| Crystal | Symmetry | Case | Theory | Remark | Result |
|---|---|---|---|---|---|
| bare Ru(0001) | - | surface Ru atom (bonded to H and 9 Ru; level with the adsorbate-free surface's top heavy atom) beside the adsorbed product of the step Ru(EtCp)2 → Ru(EtCp)* + EtCp*, coverage 0.99 per nm² | r2SCAN ΔSCF on r2SCAN+rVV10 geometries | its lab check passed, but had no case like this; the product may have lower forms | BE(Ru 3d5/2) relative to the Fermi edge with single-line experimental calibration 279.76 eV; ΔE_B(Ru 3d5/2) relative to the substrate line -0.24 eV; initial-state term of ΔE_B(Ru 3d5/2) relative to the substrate line -0.20 eV; final-state contribution to the Ru 3d5/2 core-level shift relative to the substrate peak -0.04 eV |
| a free-standing (100) film of 6 cation layers cut from polar orthorhombic (Pca21) HfO2 | - | polar axis c, with 2 H2O taken up on each face per 25 Å² cell | r2SCAN+rVV10 | not checked against measurements; the bare film is only metastable; sensitive to the arrangement of H | change in ionization potential relative to the bare film (from the bulk VBM, averaged over both surfaces) -1.81 eV |
| HfSiO4 | I41/amd, no. 141 | complex formed by an Al-on-Si substitution and a Si-on-Hf antisite defect (Al(Si)–Si(Hf)), charge 0, spin 1/2, about C1 symmetry, nucleus: O with 2 Si at 1.64 to 1.93 Å and 1 Hf at 2.19 Å, 2.48 Å from the atom with the most spin | DD-PBE0 on HSE06 geometries | a lower, rearranged state exists | isotropic part of the ¹⁷O hyperfine tensor -10.0 MHz; uniaxial hyperfine constant b of the oxygen-17 nucleus (A∥ = a + 2b) -2.58 MHz; ¹⁷O C_Q 4.41 MHz; N↑ − N↓ in the atom's Voronoi cell 0.014 electrons |
| tetragonal rutile SnO2 | - | Bi-on-Sn substitution (Bi(Sn)), charge 0, spin 1/2, about D2h symmetry, nucleus: Sn with 6 O at 2.04 to 2.07 Å, 3.76 Å from the atom with the most spin, mean of 4 alike | DD-PBE0 on HSE06 geometries | the isotropic part lacks core polarization | ¹¹⁹Sn isotropic hyperfine parameter -119 MHz; A_dip(¹¹⁹Sn) (A∥ = A_iso + 2A_dip) -2.82 MHz |
| amorphous Ga-Zn-O with Ga:Zn = 2:1 | - | Ga atom (bonded to 5 O; 3.89 Å from the defect) at an O vacancy with one H 2.0 Å away (charge -1; as H on metal; the missing O was bonded to 2 Ga and 2 Zn; the metals nearest to the vacant site are Ga at 1.5 Å, Zn at 1.6 Å, Ga at 2.0 Å, Zn at 2.7 Å and Zn at 2.8 Å) | HSE06 on r2SCAN geometries | such values missed their lab check; a learned potential made the glass; metals trap two of the electrons | nuclear quadrupole coupling constant C_Q of ⁷¹Ga 24.2 MHz |
| a-SiO2 (4.1 OH/nm²) | - | C atom (in C2H8NSi; bonded to 3 H and C) of the adsorbed product of the step O-SiH2(NEt2)* → O-SiH2(NHEt)* + CH2=CH2 (earlier: SiH2(NEt2)2 binds at O-H and loses NEt2 as HNEt2), coverage 0.69 per nm² | HSE06 ΔSCF on r2SCAN+rVV10 geometries | not checked against measurements; one small patch, and a learned potential made the glass; the surface is metastable, as it has a lower form; the product may have lower forms | shift in C 1s core-electron binding energy from that of C bonded to 3 H and C in gas-phase SiH2(NEt2)2 -0.06 eV |
| Mn solute at the Σ9 (114)[1-10] STGB in fcc Rh | - | substituting for Rh, 3.26 solute atoms per nm² | PBEsol + Landauer transport | the same calculation in r2SCAN missed its lab check on pure metals' clean boundaries; what a magnetic solute adds depends strongly on the functional; may not be converged | spin-up specific resistance 1.07 fΩ m²; spin-resolved specific resistance (spin down) 1.16 fΩ m² |
| metathesis reaction TiH3F + AlH3 → TiH4 + AlH2F in the gas phase | - | - | PBE0-D3(BJ)//ωB97X-D3(BJ) | not checked against measurements | H(products) − H(reactants) at 298 K 62.4 kJ mol⁻¹ |
| Si2CN4 | Aea2, no. 41 | Pd-on-Si substitution (Pd(Si)), with the pure elements as reservoirs | HSE | a hybrid suits this metal reservoir poorly; not checked against measurements | formation energy at the VBM for charge state -3 17.54 eV; formation energy at the VBM for charge state -4 23.30 eV |
| rock salt GaN with Dy on 4.17% of the cation sites | - | stress-free, one quasi-random Ga46Dy2N48 cell | r2SCAN+rVV10 | - | effective number of nearest neighbors of Ga 5.9; d_mean(Ga), bond length 2.113 Å; effective number of nearest neighbors of Dy 6.0; d_mean(Dy), bond length 2.282 Å; effective number of nearest neighbors of N 5.9; d_mean(N), bond length 2.117 Å |
| reaction HfCpNCl2* → HfNCl2* + (Cp)* on Hf/N-terminated HfN(100) | - | - | harmonic transition-state theory on optB88-vdW//rev-vdW-DF2 | the same calculation in rev-vdW-DF2 missed its lab check on barriers; the saddle is mainly another motion than the bond's breaking | lg(k_fwd/s⁻¹) at 200 °C -3.9; lg(k_fwd/s⁻¹) at 300 °C -0.7; lg(k_fwd/s⁻¹) at 400 °C 1.5; log10 of the backward rate constant in site⁻¹ s⁻¹ at 300 °C and unit coverages -3.6 |
| Os | P63/mmc, no. 194 | in shear on (0001) along [2-1-10], other stresses relaxed | r²SCAN | not checked against measurements; approximate; only a few wavevectors were tested | soft-phonon-limited theoretical strength (true stress) 20.6 GPa; γ_eng at first instability 8.4 % |
| 0°-aligned GaS bilayer with one layer shifting laterally from AbbA BccB to AbbA CaaC registry | - | at +4% biaxial strain, sites lettered from the bottom, anions in capitals | rev-vdW-DF2 | the same calculation in r2SCAN+rVV10 missed its lab check | Frenkel–Kontorova width of a shear-type domain wall 3.75 nm |
| reaction Ni(Cp)* + H* → Ni* + CpH* on Ni/Si-terminated NiSi(010) (axes b < a < c) | - | - | optB88-vdW//rev-vdW-DF2 | this method puts whole depositions too far uphill | ΔE_r (each adsorbed species calculated separately) -0.32 eV |
| inward hopping of B at the Mo (100) facet | - | 1.3 B atoms/nm², from its most stable site on the surface to that up to 2.15 Å deep | r2SCAN+rVV10 + harmonic transition-state theory on rescaled rev-vdW-DF2 geometries and vibrations | not checked against measurements; the saddle leads to a state with a displaced host atom | lg(k/s⁻¹) at 200 °C -10.6; lg(k/s⁻¹) at 300 °C -6.4; lg(k/s⁻¹) at 400 °C -3.5 |
| initially bare Si(111), with adatoms and rest atoms (2×2), after adsorbing 15.6 F per nm² | - | removal of one surface atom as SiF4(g), 1.53 nm² cell | rev-vdW-DF2//r2SCAN+rVV10 | not checked against measurements; a rebuilt layer, which a real surface needn't reach; an upper bound | energy of removal at the most favourable site found, using surface ligands where any are needed 2.08 eV |
| (110) surface of tungsten, initially bare, with 4.7 oxygen atoms added per square nanometer | - | recoil ejection of W from the surface, kick along the outward normal to the W atom, which has 10 W-W and 2 W-O bonds to the surface and lies 1.15 Å below the highest atom, 0.85 nm² cell at 0 K, one trajectory after a recoil of 12.58 eV | r2SCAN molecular dynamics | - | W rise (t = 152.23 fs) 3.52 Å; W rise (t = 206.23 fs) 4.02 Å; W rise (t = 272.23 fs) 4.51 Å |
| non-crystalline In–Ga–Zn oxide with [In]:[Ga]:[Zn] = 2:3:1 | - | O atom (bonded to 1 In and 2 Ga; 3.09 Å from the defect) at interstitial H (charge +1; as a hydroxyl; nearest metals Ga at 2.5 Å, In at 2.6 Å, Ga at 2.7 Å, In at 2.9 Å and Ga at 2.9 Å) | r²SCAN | such values missed their lab check; a learned potential made the glass | C_Q (e²qQ/h) of ¹⁷O 5.61 MHz; asymmetry parameter η of the electric field gradient tensor 0.44 |
| surface reaction AlClI2* → AlI2* + Cl* on aluminum-terminated D023-ZrAl3(110) | - | - | rev-vdW-DF2 | this method puts whole depositions too far uphill | ΔE_r (each adsorbed species calculated separately) -0.08 eV |
| freestanding ZrO2 membrane with (101) faces and 8 cation layers, derived from the polar oIII polymorph (Pca2_1) | - | polar axis c, with 1 HF taken up on each face per 37 Å² cell | r2SCAN+rVV10 | not checked against measurements; it may have no barrier to the lower form; only metastable | effective coordination number (ECN) in cation layer 7, counting from the positively polarised face 6.3; effective coordination number (ECN) in cation layer 8, counting from the positively polarised face 5.2 |
| 4H-SiC | - | complex formed by a B-on-Si substitution and a C-on-Si antisite defect (B(Si)–C(Si)), 4H polytype, charge 0, C1 symmetry, local vibrational mode: the 2nd highest of 5 found about its light atoms, mostly of atoms other than the defect's C and B, in a phonon gap | r²SCAN | its lab check passed, but had no case like this; further local modes may be missing | vibrational frequency in the harmonic approximation 705 cm-1; harmonic LVM frequency for ¹⁰B instead of ¹¹B at the defect B site 706 cm-1 |
| first intermediate of Si-Si bond rupture in the silicon model cluster Si(SiH3)3-SiH3 by OH⁻ in water | - | 3 further explicit waters, etchant at 1 mol/L, associative path; at this point: adduct | B3LYP-D4/C-PCM | - | Si(central)–Si(leaving) bond length 2.823 Å; Si-O bond length (entering group) 1.812 Å; angle θ between the newly formed bond and the bond to the leaving group (LG) 178 deg |
| La2Si2O7 in the amorphous state | - | reaction Si-O + H2 → Si-H + H-O of one molecule with one Si-O bond, at one 1.61 Å bond picked as typical, with the attacked Si bonded to 4 O, and the leaving O to 1 Si and 2 La at angles of 95° and 139° to the bond | PBE0-D3(BJ) on r2SCAN+rVV10 geometries | not checked against measurements; a learned potential made the glass; the search is unsure in glasses with a metal | energy of the molecular precursor state relative to the gas-phase molecule plus the empty glass 0.23 eV |
| 2H-MoTe2 | P63/mmc, no. 194 | Ga-on-Mo substitution (Ga(Mo)) | HSE | this charge state isn't settled | distance between Ga and its nearest neighbor Te in the -2 charge state 2.73 Å; displacement of Ga from the lattice site in charge state -2 0.12 Å |